revTPSS run on As (arsenic), freestanding sheet, +2% in-plane uniaxial strain perpendicular to the shortest lattice vector finished: EA = 3.77 eV
HSEsol run on Cd2 S1 Se1, freestanding sheet finished: EA = 4.40 eV
PBEsol+D3(BJ) run on S1 Se1 Sn1, freestanding sheet, +0.75% in-plane uniaxial strain perpendicular to the shortest lattice vector (remark: doubtful) finished: EA = 5.55 eV
HSE06 hybrid DFT run on Bi2 Mn1 Te4, freestanding sheet, strained +0.8% along both in-plane axes finished: EA = 3.81 eV
HSE06@PBE run on Bi2 O4 Sr1, freestanding sheet finished: EA = 1.77 eV
DFT (PBE) run on SbInSe2Te, sheet finished: EA = 4.99 eV
HSE06@PBE run on Ga2TeSe, sheet (remark: doubtful) finished: EA = 3.41 eV
r2SCAN meta-GGA run on GeSb2Te4 (GST124), freestanding sheet, -1% in-plane uniaxial strain perpendicular to the shortest lattice vector (remark: doubtful) finished: EA = 4.14 eV
DFT (PBE) run on PbI2 (lead(II) iodide), freestanding sheet, strained -1% along both in-plane axes finished: EA = 3.87 eV
DFT (PBEsol) run on In1 Sb3 Se6, freestanding sheet (remark: doubtful) finished: EA = 4.74 eV
DFT (PBEsol) run on Br4 Cu1 Ga1, freestanding sheet, strained +4% along both in-plane axes finished: EA = 4.73 eV
BLYP run on S2 Se1 Te1 Zr2, freestanding sheet, strained +3% along both in-plane axes (remark: doubtful) finished: EA = 4.67 eV